DFT results

BN (boron nitride) in F-43m, shear strain of +1.5% between the [110] and [001] directions by SCAN+rVV10 => calculated energy band gap 4.88 eV; vs measured: unstrained BN (zincblende, F-43m): band gap 6.4 eV (300 K, indirect)
Ni3W in R-3m by HSE12s => mean density of states in a window of roughly ±0.4 eV centred on E_F 0.319 states/eV per atom, spin polarization near E_F -21.40 %, largest local magnetic moment (spin contribution) 1.389 Bohr magnetons
ordered Cd0.75Hg0.25S in Cmmm by GGA-PBEsol => density 6.917 g/cm³, mean distance to the closest neighbouring atom 2.626 Å, lattice parameter a 7.645 Å, unit-cell parameter b 10.94 Å, lattice parameter c 3.826 Å, mean bond length between the Cd site and its 6 nearest neighbours 2.711 Å
Ga3O7V in R3m, +1% biaxial strain parallel to (11-20) by r²SCAN => minimum optical phonon frequency ω_min at the Γ point (imaginary modes negative) 41.07 cm^-1, ⟨ε_∞⟩ 3.891, mean long-wavelength refractive index 1.973